1. tetragonal Li4Ga (I4/m, No. 87): GGA-PBE volume 17 Å³ per atom
2. monoclinic holmium monosilicate (P2_1/c, No. 14): HSE (remark: 4f levels left out) theoretical VBM–CBM gap 6.5 eV